DFT results

* MnPd3Sn (space group C2/c): DFT-r2SCAN net moment 0.00 μB per atom
* K3CrO4 (space group Fmm2): r2SCAN+U elastic constant (C11) 55.2 GPa, elastic constant (C12) 34.3 GPa, elastic constant (C13) 19.4 GPa, elastic constant (C22) 84.4 GPa, elastic constant (C23) 19.0 GPa, elastic constant (C33) 48.7 GPa